## bare W(110) versus methylated amorphous SiO2 (a model of SiOCH), with 2.8 Si-CH3 and 1.4 OH per nm², initial uptake of pentakis(dimethylamido)tantalum after the inhibitor (dimethylamino)trimethylsilane (100 Pa; a layer with a one-molecule gap in each cell wherever it stays, which leaves SiOCH with none), precursor at 10 Pa
transition-state theory on optB88-vdW//r2SCAN+rVV10 (no better than guessing on published processes) results
remark: r2SCAN+rVV10 missed its lab check on sticking probabilities; first steps on ideal surfaces, not a film's selectivity; one patch of a glass that a learned potential made; the limits are for a further step that takes 1 s or no time; the slab may have a lower form; this approach missed its lab check on selectivity; uptake on W(110) is rough
lower bound on the base-10 logarithm of the uptake rate on W(110) relative to SiOCH at 150 °C: -8.2
lower bound on the base-10 logarithm of the uptake rate on W(110) relative to SiOCH at 250 °C: -10.9
lower bound on the base-10 logarithm of the uptake rate on W(110) relative to SiOCH at 350 °C: -12.6
upper limit of the common logarithm of the uptake rate on W(110) divided by that on SiOCH, 150 °C: 0.0
upper limit of the common logarithm of the uptake rate on W(110) divided by that on SiOCH, 250 °C: -5.9
upper limit of the common logarithm of the uptake rate on W(110) divided by that on SiOCH, 350 °C: -6.6